Crystal, Symmetry, System, Functional, Remark, Result
bcc Fe, Im-3m, Ir on Fe's site, RPBE, this method missed its lab check, "ΔE_f at a hydrostatic volume change ΔV/V_0 = -1.5% 114 meV; ΔE_f at a hydrostatic volume change ΔV/V_0 = +1.5% -108 meV; strain-induced change in formation energy, (110) biaxial strain of -2% 196 meV; strain-induced change in formation energy, (110) biaxial strain of +2% -137 meV; ΔE^f (σ ∥ [100], ε = -1%) 23 meV; ΔE^f (σ ∥ [100], ε = +1%) -22 meV"
monoclinic HfO2, -, "interstitial Li neighboring In incorporated on the Hf sublattice, spin-1/2 center with charge +1 and roughly C1 symmetry", DD-PBE0 on HSE06 geometries, -, spin population summed over all Hf atoms -0.04 electrons; spin population summed over all In atoms 0.00 electrons; spin population summed over all Li atoms 0.00 electrons; spin population summed over all O atoms 1.03 electrons
a single Ti adatom on Ta(100), -, -, r2SCAN+rVV10, this method missed its lab check on metal adatoms, adsorption energy referenced to the isolated gas-phase atom (negative if bound) -4.562 eV
tetragonal rutile SnO2, -, "Nb incorporated on the Sn sublattice neighboring Ga incorporated on the Sn sublattice, charge +1, spin 1/2, about Cs symmetry, nucleus: Sn with 6 O at 2.02 to 2.21 Å, 2.21 Å from the atom with the most spin, mean of 2 alike", r2SCAN on HSE06 geometries, -, net unpaired spin inside the atomic Voronoi polyhedron -0.007 electrons
Ni2Al3, #164, "D5_13, tensile loading in the [2-1-10] direction under uniaxial stress", PBEsol, -, true tensile stress at 1% strain 2.20 GPa; true tensile stress at 2.5% strain 5.37 GPa; true tensile stress at 5% strain 10.3 GPa; true tensile stress at 7.5% strain 14.6 GPa; true tensile stress at 10% strain 18.2 GPa; true tensile stress at 12.5% strain 21.0 GPa
dissociation step AlH2(N(CH3)3)(ad) → AlH2(ad) + N(CH3)3(ad) on the Al-terminated NiAl(100) slab, -, -, RPBE//rev-vdW-DF2, "only an estimate, as no saddle converged", E_a from the adsorbed reactant 0.85 eV
reaction Ru(acac)2(CO)2* → Ru(acac)2(CO)* + CO* on Ru(10-15) precovered with 8.9 H per nm², -, "1.69 nm² cell, acac: acetylacetonate", harmonic transition-state theory on rev-vdW-DF2, "this method missed its lab check on clean surfaces' barriers; may be too fast, as any rise to the separated fragments isn't counted", decadic logarithm of the forward rate coefficient in s⁻¹ at 200 °C 12.3; decadic logarithm of the forward rate coefficient in s⁻¹ at 300 °C 12.4; decadic logarithm of the forward rate coefficient in s⁻¹ at 400 °C 12.5
N on O's site near the interface of SiO2 on Si(001), -, "layer: amorphous SiO2, distance from interface 2: 5.5 Å, bonded atoms: 2 Si", HISS, one site in one model; shallow levels aren't counted, stable charge state q for E_F = E_V (Si) 0.00 e; most stable charge state for a Fermi level at the Si conduction-band edge -1 e
shorted capacitor of wurtzite Al0.67Sc0.33N (0001) between a platinum (111) bottom electrode and a palladium (111) top electrode, -, "8 cation planes thick, ordered alloy with zigzag chains of the rarer cation, fcc Pt and fcc Pd strained to fit the film, abrupt single-domain model", PBEsol with a finer k-mesh on r2SCAN+rVV10 geometries, not checked against measurements, excess energy of the P↑ state over the P↓ state 0.11 J/m2
bond scission in SiHCl3* giving SiCl3* + H* on Si-terminated tetragonal MoSi2(112) after adsorption of an additional 16.9 Si atoms nm⁻², -, simulation cell of 1.24 nm² in the surface plane, harmonic transition-state theory on r2SCAN+rVV10//rev-vdW-DF2, "the same calculation in rev-vdW-DF2 missed its lab check on clean surfaces' barriers; the surface itself rearranges; the layer rearranges into a lower form than its reference; the layer has a lower arrangement that the search missed; counts from the reactant's rearranged layer; may be too fast, as any rise to the separated fragments isn't counted", decadic logarithm of the forward rate coefficient in s⁻¹ at 200 °C 7.6; decadic logarithm of the forward rate coefficient in s⁻¹ at 300 °C 8.5; decadic logarithm of the forward rate coefficient in s⁻¹ at 400 °C 9.1
isolated Os⁰–Hg⁰ atom pair, -, "b = 0 trajectory on the lowest electronic state found, as a function of relative translational energy", scalar-relativistic Hartree-Fock, "not checked against measurements; lacks spin-orbit coupling, which matters here", turning-point distance for a collision energy of 1 eV 2.573 angstrom; turning-point distance for a collision energy of 3 eV 2.207 angstrom; turning-point distance for a collision energy of 10 eV 1.896 angstrom; turning-point distance for a collision energy of 30 eV 1.607 angstrom; turning-point distance for a collision energy of 100 eV 1.286 angstrom
near-interface V_Si for HfO2/SiO2 on Si0.5Ge0.5(001) with the in-plane lattice constant of Si, -, "d = 7.4 Å from interface 1 on the Si0.5Ge0.5 side, upper Si0.5Ge0.5 (001) face contacting SiO2, 4×Si coordination", HISS, one site in one model; one charge is only metastable; the defect moves or rebonds away from this site; a nearby site is lower; a lower state of another sort isn't counted; its rebonding leaves an atom further out short of a bond; not converged with the cell's size; the same calculation in HSE06 missed its lab check, "ε(+1/0) − E_VBM, Si0.5Ge0.5 1.14 eV; ε(-1/-2) − E_VBM, Si0.5Ge0.5 -0.24 eV"
"indium gallium oxide (amorphous, 1 In per 1 Ga)", -, O atom (of those within 4 Å) whose 1s level changes most at an O vacancy holding one H (charge +1), HSE06 ΔSCF on r2SCAN geometries, not checked against measurements; a learned potential made the glass; some sites aren't minima in HSE06; some sites include a lasting rearrangement of the glass, site-to-site variation (1σ) in the O 1s core-level shift across 24 sites 0.46 eV
transition state of neutral hydrolysis of the In-N bond in In(OH)F(H2O)-NHIn(OH)2(H2O) (InN cluster) in aqueous solution, -, "3 further explicit waters, in pure water, hydrolysis; at this point: In-N breaks and H transfer", ωB97M-V/SMD//B3LYP-D4, -, WBI(In–N_leaving) 0.11; intrinsic atomic orbital partial charge on the central indium atom 1.60 e; IAO charge on the leaving N -1.02 e
aqueous [Ta(C2O4)2(OH)2(H2O)]⁻ ion, -, "pentagonal bipyramidal, singlet, ligand bound by 4 carboxyl O; ligand, in any protonation state: oxalate", ωB97M-V/SMD//B3LYP-D4 with no outer waters, -, IAO charge on Ta 2.01 e; mean intrinsic atomic orbital charge per oxalate ligand -1.26 e; mean partial charge per coordinated hydroxide in the intrinsic atomic orbital basis -0.35 e; q_IAO(H2O ligand) 0.21 e; IAO partial charge of the most positively charged hydrogen atom 0.443 e
"(Be, Sb) co-doped rutile TiO2 with 1 Be and 2 Sb on Ti sites in 16 formula units", -, "most stable configuration found, cell and ions fully relaxed, P1 symmetry, ideal rutile axes (a ≤ b)", r2SCAN+rVV10, not checked against measurements; the rutile cell is partly reconstructed; the rutile cell can't hold a distortion that may lower it; undoped rutile TiO2 comes out much too soft; includes local shifts around the defects, average a-axis polar displacement of titanium atoms 0.025 angstrom; average polar displacement of Ti along b 0.010 angstrom; average Ti polar off-centering along c 0.016 angstrom